Calculated properties

CaIrO5Zn (C2/c)
functional: r²SCAN
density-of-states mass of conduction electrons: 2.4 m_0
conduction-band effective DOS at 300 K: 9.3e+19 per cm³
spacing of the two lowest conduction bands in the spin channel of the CBM: 0.07 eV
mh: 2.9 m_0
mh* (DOS): 5.7 m_0
valence-band effective DOS at 300 K: 3.4e+20 per cm³

HoNa2S4Y (P2/m)
functional: r²SCAN
density-of-states mass of conduction electrons: 1.2 m_0
conduction-band effective DOS at 300 K: 3.3e+19 per cm³
splitting between the lowest and second-lowest conduction bands: 0.01 eV
mh: 1.0 m_0
mh* (DOS): 2.1 m_0
valence-band effective DOS at 300 K: 7.4e+19 per cm³

RbAtBr2 (R-3m)
functional: r²SCAN+rVV10
density-of-states mass of conduction electrons: 0.98 m_0
conduction-band effective DOS at 300 K: 2.4e+19 per cm³
splitting between the lowest and second-lowest conduction bands: 2.36 eV
mh: 2.9 m_0
mh* (DOS): 4.6 m_0
valence-band effective DOS at 300 K: 2.4e+20 per cm³

AgMgF6 (P-1)
functional: r²SCAN
density-of-states mass of conduction electrons: 14 m_0
conduction-band effective DOS at 300 K: 1.3e+21 per cm³
spacing of the two lowest conduction bands in the spin channel of the CBM: 0.30 eV
mh: 29 m_0
mh* (DOS): 18 m_0
valence-band effective DOS at 300 K: 1.9e+21 per cm³

Cl8K5Ti (Cmmm)
functional: r²SCAN+U+rVV10
density-of-states mass of conduction electrons: 7.7 m_0
conduction-band effective DOS at 300 K: 5.4e+20 per cm³
spacing of the two lowest conduction bands in the spin channel of the CBM: 0.00 eV
energy of the opposite-spin conduction band minimum above the CBM: 0.65 eV
mh: 30 m_0
mh* (DOS): 8.7 m_0

Br6HgPaPb (P-31c)
functional: r²SCAN+rVV10
density-of-states mass of conduction electrons: 23 m_0
conduction-band effective DOS at 300 K: 2.8e+21 per cm³
spacing of the two lowest conduction bands in the spin channel of the CBM: 0.00 eV
energy of the opposite-spin conduction band minimum above the CBM: 0.36 eV
mh* (DOS): 14 m_0
valence-band effective DOS at 300 K: 1.3e+21 per cm³

GaS5SbSr2 (Cmc21)
functional: r²SCAN
density-of-states mass of conduction electrons: 0.54 m_0
conduction-band effective DOS at 300 K: 9.9e+18 per cm³
splitting between the lowest and second-lowest conduction bands: 0.24 eV
mh: 0.88 m_0
mh* (DOS): 2.0 m_0
valence-band effective DOS at 300 K: 7.1e+19 per cm³

C10H18MnN4O10 (C2/m)
functional: r²SCAN+U+rVV10
density-of-states mass of conduction electrons: 4.5 m_0
conduction-band effective DOS at 300 K: 2.4e+20 per cm³
spacing of the two lowest conduction bands in the spin channel of the CBM: 0.22 eV
energy of the opposite-spin conduction band minimum above the CBM: 0.01 eV
mh: 20 m_0
mh* (DOS): 8.5 m_0

AgBrClCs (P4/nmm)
functional: r²SCAN+rVV10
density-of-states mass of conduction electrons: 0.32 m_0
conduction-band effective DOS at 300 K: 4.5e+18 per cm³
splitting between the lowest and second-lowest conduction bands: 0.48 eV
mh: 1.1 m_0
mh* (DOS): 4.3 m_0
valence-band effective DOS at 300 K: 2.2e+20 per cm³

ordered InI0.25Cl0.75 (Cmmm)
functional: r²SCAN+rVV10
density-of-states mass of conduction electrons: 0.32 m_0
conduction-band effective DOS at 300 K: 4.6e+18 per cm³
splitting between the lowest and second-lowest conduction bands: 0.28 eV
mh: 0.28 m_0
mh* (DOS): 0.33 m_0
valence-band effective DOS at 300 K: 4.7e+18 per cm³

I6K2MnPb (R-3)
functional: r²SCAN+U+rVV10
density-of-states mass of conduction electrons: 1.2 m_0
conduction-band effective DOS at 300 K: 3.2e+19 per cm³
spacing of the two lowest conduction bands in the spin channel of the CBM: 0.36 eV
mh: 3.3 m_0
mh* (DOS): 4.1 m_0
valence-band effective DOS at 300 K: 2.1e+20 per cm³

AsO4Pm (I41/amd)
functional: r²SCAN
density-of-states mass of conduction electrons: 0.47 m_0
conduction-band effective DOS at 300 K: 8.2e+18 per cm³
splitting between the lowest and second-lowest conduction bands: 1.73 eV
mh: 3.0 m_0
mh* (DOS): 7.8 m_0
valence-band effective DOS at 300 K: 5.5e+20 per cm³

ScAlIrO6 (P-31c)
functional: r²SCAN
density-of-states mass of conduction electrons: 7.3 m_0
conduction-band effective DOS at 300 K: 5e+20 per cm³
spacing of the two lowest conduction bands in the spin channel of the CBM: 0.00 eV
mh: 10 m_0
mh* (DOS): 13 m_0
valence-band effective DOS at 300 K: 1.1e+21 per cm³

orthorhombic Y2W3O12 (Pbcn)
functional: r²SCAN
density-of-states mass of conduction electrons: 3.1 m_0
conduction-band effective DOS at 300 K: 1.4e+20 per cm³
splitting between the lowest and second-lowest conduction bands: 0.00 eV
mh: 11 m_0
mh* (DOS): 11 m_0
valence-band effective DOS at 300 K: 8.7e+20 per cm³

Bi2TiO5 (Cmc21)
functional: r²SCAN
density-of-states mass of conduction electrons: 0.58 m_0
conduction-band effective DOS at 300 K: 1.1e+19 per cm³
splitting between the lowest and second-lowest conduction bands: 0.49 eV
mh: 2.2 m_0
mh* (DOS): 2.5 m_0
valence-band effective DOS at 300 K: 1e+20 per cm³

Bi5O12Os2 (C2/m)
functional: r²SCAN
density-of-states mass of conduction electrons: 12 m_0
conduction-band effective DOS at 300 K: 1e+21 per cm³
spacing of the two lowest conduction bands in the spin channel of the CBM: 0.34 eV
mh: 1.6 m_0
mh* (DOS): 2.4 m_0
valence-band effective DOS at 300 K: 9.2e+19 per cm³

SrAg2(CO3)2 (P-3)
functional: r²SCAN+rVV10
density-of-states mass of conduction electrons: 0.67 m_0
conduction-band effective DOS at 300 K: 1.4e+19 per cm³
splitting between the lowest and second-lowest conduction bands: 2.28 eV
mh: 3.9 m_0
mh* (DOS): 12 m_0
valence-band effective DOS at 300 K: 9.9e+20 per cm³

CuO2Pd (Pmna)
functional: r²SCAN
density-of-states mass of conduction electrons: 6.2 m_0
conduction-band effective DOS at 300 K: 3.9e+20 per cm³
spacing of the two lowest conduction bands in the spin channel of the CBM: 0.00 eV
mh: 2.1 m_0
mh* (DOS): 6.1 m_0
valence-band effective DOS at 300 K: 3.8e+20 per cm³

CsO6Se2Sm (C2/c)
functional: r²SCAN
density-of-states mass of conduction electrons: 5.2 m_0
conduction-band effective DOS at 300 K: 2.9e+20 per cm³
splitting between the lowest and second-lowest conduction bands: 0.10 eV
mh: 3.5 m_0
mh* (DOS): 5.4 m_0
valence-band effective DOS at 300 K: 3.2e+20 per cm³

Ti2O3 (Immm)
functional: r²SCAN+U
density-of-states mass of conduction electrons: 3.6 m_0
conduction-band effective DOS at 300 K: 1.7e+20 per cm³
spacing of the two lowest conduction bands in the spin channel of the CBM: 0.00 eV
mh: 5.4 m_0
mh* (DOS): 6.8 m_0
valence-band effective DOS at 300 K: 4.4e+20 per cm³

Nd2(C3H2O6)3·6H2O (R32)
functional: r²SCAN+rVV10
density-of-states mass of conduction electrons: 24 m_0
conduction-band effective DOS at 300 K: 2.9e+21 per cm³
splitting between the lowest and second-lowest conduction bands: 0.00 eV
mh: 3.8 m_0
mh* (DOS): 5.4 m_0
valence-band effective DOS at 300 K: 3.1e+20 per cm³

Sr8As5I (I-4)
functional: r²SCAN+rVV10
density-of-states mass of conduction electrons: 3.9 m_0
conduction-band effective DOS at 300 K: 1.9e+20 per cm³
splitting between the lowest and second-lowest conduction bands: 0.01 eV
mh: 0.84 m_0
mh* (DOS): 1.3 m_0
valence-band effective DOS at 300 K: 3.9e+19 per cm³

Sr2MnS2F2 (P-4m2)
functional: r²SCAN
density-of-states mass of conduction electrons: 1.4 m_0
conduction-band effective DOS at 300 K: 4.2e+19 per cm³
spacing of the two lowest conduction bands in the spin channel of the CBM: 0.13 eV
mh: 3.8 m_0
mh* (DOS): 6.7 m_0
valence-band effective DOS at 300 K: 4.4e+20 per cm³

H8K3LiZn2 (P-3m1)
functional: r²SCAN
density-of-states mass of conduction electrons: 0.92 m_0
conduction-band effective DOS at 300 K: 2.2e+19 per cm³
splitting between the lowest and second-lowest conduction bands: 0.93 eV
mh: 1.5 m_0
mh* (DOS): 4.0 m_0
valence-band effective DOS at 300 K: 2e+20 per cm³

KCdPdCl6 (C2)
functional: r²SCAN+rVV10
density-of-states mass of conduction electrons: 10 m_0
conduction-band effective DOS at 300 K: 8.2e+20 per cm³
spacing of the two lowest conduction bands in the spin channel of the CBM: 0.08 eV
mh: 43 m_0
mh* (DOS): 14 m_0
valence-band effective DOS at 300 K: 1.3e+21 per cm³

ordered Ba0.8Ca0.2Te (R-3m)
functional: r²SCAN+rVV10
density-of-states mass of conduction electrons: 0.97 m_0
conduction-band effective DOS at 300 K: 2.4e+19 per cm³
splitting between the lowest and second-lowest conduction bands: 0.37 eV
mh: 0.88 m_0
mh* (DOS): 0.85 m_0
valence-band effective DOS at 300 K: 2e+19 per cm³

As2Ba2Mg (Cmc21)
functional: r²SCAN+rVV10
density-of-states mass of conduction electrons: 0.53 m_0
conduction-band effective DOS at 300 K: 9.8e+18 per cm³
splitting between the lowest and second-lowest conduction bands: 0.53 eV
mh: 0.70 m_0
mh* (DOS): 0.75 m_0
valence-band effective DOS at 300 K: 1.6e+19 per cm³

AgCd2IO6 (R3)
functional: r²SCAN
density-of-states mass of conduction electrons: 0.24 m_0
conduction-band effective DOS at 300 K: 3e+18 per cm³
splitting between the lowest and second-lowest conduction bands: 4.08 eV
mh: 4.3 m_0
mh* (DOS): 5.9 m_0
valence-band effective DOS at 300 K: 3.6e+20 per cm³

Li3SmS3 (R-3)
functional: r²SCAN
density-of-states mass of conduction electrons: 3.7 m_0
conduction-band effective DOS at 300 K: 1.8e+20 per cm³
splitting between the lowest and second-lowest conduction bands: 0.21 eV
mh: 1.1 m_0
mh* (DOS): 1.3 m_0
valence-band effective DOS at 300 K: 3.9e+19 per cm³

LiO6Ra2Re (Fm-3m)
functional: r²SCAN
density-of-states mass of conduction electrons: 2.2 m_0
conduction-band effective DOS at 300 K: 8.4e+19 per cm³
splitting between the lowest and second-lowest conduction bands: 0.77 eV
mh: 3.6 m_0
mh* (DOS): 15 m_0
valence-band effective DOS at 300 K: 1.5e+21 per cm³

BaLi3N3Re (R-3)
functional: r²SCAN
density-of-states mass of conduction electrons: 2.8 m_0
conduction-band effective DOS at 300 K: 1.2e+20 per cm³
splitting between the lowest and second-lowest conduction bands: 0.30 eV
mh: 1.3 m_0
mh* (DOS): 5.3 m_0
valence-band effective DOS at 300 K: 3.1e+20 per cm³

Br8In3Tl (C2/m)
functional: r²SCAN+rVV10
density-of-states mass of conduction electrons: 1.8 m_0
conduction-band effective DOS at 300 K: 6e+19 per cm³
splitting between the lowest and second-lowest conduction bands: 0.17 eV
mh: 4.3 m_0
mh* (DOS): 8.9 m_0
valence-band effective DOS at 300 K: 6.6e+20 per cm³